DFT results

Formula & Symmetry & Case & Method & Remark & Electron affinity [eV] \\
\hline
ZrSe2Cl2 & C2/m & sheet, 1 layer & rev-vdW-DF2 & - & 4.58 \\
SnGeO$_{3}$ & P2$_{1}$/c & two-dimensional structure, 1 layer thick & rVV10 & - & 3.93 \\
ScY$_{4}$As$_{5}$ & I4/m & (001) facet, 8.5 Å thick film & r2SCAN+SOC & - & 3.80 \\
TlYSSe & P6$_{3}$mc & (11$\bar{2}$0) facet, 8.0 Å thick film & HISS & - & 2.24 \\
CuNaC$_{2}$ & P4/mmm & (110) facet, 7.9 Å thick film & r2SCAN+rVV10 & - & 3.72 \\
CsRbAuCl & R3m & (11-20) surface, 14.4 Å film & r2SCAN+D3(BJ) & - & 1.56 \\
VTlK$_{2}$Se$_{4}$ & I$\bar{4}$2m & (001) facet, 11.4 Å thick film & DFT (PBEsol) & - & 4.41 \\
B$_{4}$CO$_{4}$ & I$\bar{4}$ & (110) facet, 4.0 Å thick film & DFT (LDA) & - & 4.24 \\
Na2AgAuTe2 & P-6m2 & (11-20) surface, 4.7 Å film & DFT (r2SCAN) & - & 2.94 \\
PbCN$_{2}$ (lead cyanamide) & Pnma & two-dimensional structure, 2-layer stack & HSE12s & - & 2.28 \\
double perovskite OsFeCa$_{2}$O$_{6}$ & - & (010) facet, 8.3 Å thick film & hybrid DFT (HSE06) & doubtful & 4.54 \\
Ge$_{2}$Si$_{3}$ & C2/c & (001) facet, d$_{slab}$ = 15.5 Å, hydrogen termination & BLYP & - & 4.41 \\